Simulation summary

We ran HSEsol on the (10-10) face of Ti3Ni3GeSi2 [#189] (15.8 Å thick film) and found that its calculated electronic band gap is 0.00 eV.

As measured, ZrS2 (α, P-3m1) has a formation enthalpy of -577.39 kJ/mol (298 K). When ZrS2 [#11] is calculated with DFT-LDA (remark: doubtful: it includes the strain energy of another functional's geometry), the enthalpy of formation is -1.70 eV per atom.

When the Pd(Ni) defect in Fe2PtNiN [#123] (1 out of 6) is calculated with r²SCAN, the D(E) averaged from about 0.4 eV below to about 0.4 eV above EF is 0.573 states/eV per atom, the spin polarization near EF is -66.12 %, the total magnetic moment per cell is 39.87 Bohr magnetons and the maximum site-projected spin moment is 2.902 Bohr magnetons.

We ran GGA-PBEsol on Y substituting for In in InN [F-43m] (1 in 16) and found that its lattice parameter along the a axis is 5.002 Å, its ⟨dNN⟩ (dopant site, 4-fold coordination) is 2.227 Å and its change in cell volume per atom is 0.905 %.

When the As(Ge) defect in Co6SiGe2 [#189] (1 out of 6) is calculated with r²SCAN+rVV10 (remark: doubtful: it includes the strain energy of another functional's geometry), the substitutional energy is 0.14 eV.

When MnFe2Pd3Ni3 [#155] is calculated with GGA-PBEsol, the D(E) averaged from about 0.4 eV below to about 0.4 eV above EF is 0.872 states/eV per atom, the spin polarization near EF is -31.90 %, the maximum site-projected spin moment is 3.455 Bohr magnetons and the mixing enthalpy with respect to P-6m2 FePdNi and P-6m2 MnPdNi is -8.448 meV atom⁻¹.

When the P(Te) defect in AgCuAl2Te4 [#82] (1 out of 16) is calculated with GGA-PBEsol, the substitutional energy is 0.63 eV.

We ran MACE-MPA-0 (machine-learned potential) on the Sc(Zr)^{0} defect in Sc3Zr3FeBi2 [#189] (27-atom simulation cell, with respect to the elemental phases) and found that its ΔEf is -0.11 eV.

We ran DFT-LDA on the (110) surface of Sr3PbTe4 [P4/mmm] (6.6 Å film) and found that its electron affinity (EA) is 3.07 eV.

We ran r²SCAN on the Pb(Cr) defect in MgCr3VS8 [#160] (1 out of 6) (remark: doubtful: the moment doesn't fit the electron count, so bands are partly filled on this k-mesh) and found that its total magnetic moment per cell is 15.78 Bohr magnetons and its maximum site-projected spin moment is 3.004 Bohr magnetons.

When ordered Y3Sc0.5Ga0.5N4 [#166] is calculated with HSEsol, the calculated largest energy gap near the Fermi level is 1.130 eV and the calculated energy separation between the highest filled and lowest empty states is 1.130 eV.

We ran r²SCAN+D3(BJ) on the (001) face of MgB2C2 [#58] (8.3 Å thick film) and found that its γ_surf is 2.88 J m-2.

We ran GGA-PBEsol on the (11-20) face of CoPd2Ni [#160] (5.3 Å thick film) and found that its total magnetic moment per atom is 0.85 μB per atom.

We ran DFT-LDA on the (110) face of MgSc2Fe [#123] (4.4 Å thick film) and found that its D(E) averaged from about 0.2 eV below to about 0.2 eV above EF is 1.497 states/eV per atom, its spin polarization near EF is -28.68 % and its maximum site-projected spin moment is 1.982 Bohr magnetons.

We ran HSE on the Sb(Sc)^{0} defect in ScAg2Sb [#123] (32-atom simulation cell, with respect to the elemental phases) (remark: doubtful: it includes the strain energy of another functional's geometry) and found that its ΔEf is 3.58 eV.

We ran DFT-LDA on HfTiCrSi2 [#65] and found that its cell volume per atom is 14.4 Å³/atom.

We ran DFT-LDA on the Mn(Pt) defect in PtAuCuIn [#119] (1 out of 8) (remark: doubtful: it includes the strain energy of another functional's geometry) and found that its substitutional energy is 1.62 eV.

We ran AM05 on the V(In)^{0} defect (site 2 of 2) in InGaBAs3 [#1] (24-atom simulation cell, with respect to the elemental phases) (remark: doubtful: it includes the strain energy of another functional's geometry) and found that its ΔEf is 1.58 eV.

When ZnTa2O6 [Imm2] is calculated with MACE-MPA-0 (machine-learned potential) (remark: without LO-TO splitting), the highest phonon wavenumber at q = 0 (without LO–TO splitting) is 890 cm^-1.

We ran r²SCAN on a (11-20)-oriented film of YHfP2 (with a thickness of about 8 Å, orientation given in the ordered crystal's own axes) and found that its workfunction is 3.71 eV.

When the K(Sr) defect in SrCa2Cu2 [#127] (1 out of 6) is calculated with r²SCAN, the substitutional energy is 0.83 eV.

We ran HISS+SOC on the (11-20) surface of Au2SnSb [R3m] (4.1 Å film) (remark: doubtful: it includes the strain energy of another functional's geometry) and found that its γ_surf is 0.46 J m-2.

We ran HSE on the (010) face of Sr3RuC4 [#12] (9.4 Å thick film) and found that its workfunction is 3.36 eV.

We ran rVV10 on the Co(Ti) defect in 1T-TiS2 (1 out of 9) and found that its substitutional energy is 3.56 eV.